Simulation summary

## monoclinic LaY5P6 in C2/m
AM05 results
remark: doubtful: it includes the strain energy of another functional's geometry
formation energy: -1.6 eV per atom

## tetragonal Ta2MnCuPt12 in I4/mmm
BEEF-vdW results
remark: doubtful: it includes the strain energy of another functional's geometry
formation energy: -0.5 eV per atom

## BaSr in P-3m1
WC results
remark: doubtful: it includes the strain energy of another functional's geometry
formation energy: 0.0 eV per atom

## orthorhombic ordered Cd0.75Hg0.25Se0.5S0.5 in Amm2
HSE06 results
formation energy: -0.6 eV per atom

## AgAu7CuSn2 in Cm
r2SCAN+SOC results
remark: doubtful: it includes the strain energy of another functional's geometry
formation energy: 0.0 eV per atom

## monoclinic ordered MgCu2Si0.5Ge0.5S3Se in Cm
optB88-vdW results
remark: doubtful: it includes the strain energy of another functional's geometry
formation energy: -0.7 eV per atom

## tetragonal Cs3H2F in I4/mmm
TM results
remark: doubtful: it includes the strain energy of another functional's geometry
formation energy: -1.0 eV per atom

## cubic Ta4InSe4S4 in F-43m
r2SCAN+SOC results
remark: doubtful: it includes the strain energy of another functional's geometry
formation energy: -1.0 eV per atom

## TaW2S6 in Cm
PET-OMAD-S (machine-learned potential) results
remark: doubtful: it includes the strain energy of another functional's geometry
formation energy: -1.0 eV per atom

## monoclinic TaAu5 in C2/m
r2SCAN+SOC results
remark: doubtful: it includes the strain energy of another functional's geometry
formation energy: 0.0 eV per atom

## rhombohedral Sc4Co2Cu in R-3m
PBEsol results
formation energy: -0.2 eV per atom

## Sr2GaSiN in P21/m
SCAN results
remark: doubtful: it includes the strain energy of another functional's geometry
formation energy: -0.7 eV per atom

## trigonal TlCdInBr6 in P312
HSE06 results
formation energy: -1.0 eV per atom

## cubic FeCo3Sn4 in Im-3m
r2SCAN results
remark: doubtful: it includes the strain energy of another functional's geometry
formation energy: 0.3 eV per atom

## orthorhombic CoNi5 in Cmmm
PBEsol results
formation energy: 0.0 eV per atom

## monoclinic Ca2IrRhO6 in C2/m
MACE-MPA-0 (machine-learned potential) results
formation energy: -1.8 eV per atom

## monoclinic ordered PbS0.5Se0.5 in Cm
MACE-MPA-0 (machine-learned potential) results
formation energy: -0.6 eV per atom

## tetragonal Ag4TiTe4 in I-42m
HSE06 results
formation energy: -0.4 eV per atom

## CsAsH in C2/m
MS0 results
remark: doubtful: it includes the strain energy of another functional's geometry
formation energy: -0.4 eV per atom

## tetragonal Pt3Zn2 in P4/mmm
MACE-MPA-0 (machine-learned potential) results
formation energy: -0.5 eV per atom

## trigonal HfWN in P3m1
r2SCAN results
formation energy: -0.7 eV per atom

## rhombohedral ordered Hf0.25Zr0.75SeH2 in R3m
PBEsol results
formation energy: -0.9 eV per atom

## orthorhombic MnRe5Cd2Ge4 in Cmmm
r2SCAN+rVV10 results
remark: not the ground state
formation energy: 0.3 eV per atom

## LaPdAg2In4 in R-3m
HSE06 results
remark: doubtful: it includes the strain energy of another functional's geometry
formation energy: -0.4 eV per atom

## monoclinic LaCuSTe in P21/c
vdW-DF3-opt1 results
formation energy: -1.4 eV per atom

## TiPt3Se8 in P2/m
rev-vdW-DF2 results
formation energy: -0.5 eV per atom

## monoclinic ordered ZnTe0.25S0.25Se0.5 in Pm
r2SCAN results
formation energy: -0.8 eV per atom

## orthorhombic CrNiMo2B2 in Pnc2
PET-OMat-S (machine-learned potential) results
formation energy: -0.2 eV per atom

## ErScP2O8 in I-4m2
PBEsol results
formation energy: -3.0 eV per atom

## monoclinic Ti2SnPtSe8 in C2/m, atomically thin sheet, layer count 1
rVV10 results
formation energy: -0.5 eV per atom

## tetragonal ordered K0.2Na0.8I in I4/mmm
MS-PBEl results
remark: doubtful: it includes the strain energy of another functional's geometry
formation energy: -1.4 eV per atom

## orthorhombic Nb3AsP2 in Fdd2
PET-OMat-S (machine-learned potential) results
formation energy: -0.9 eV per atom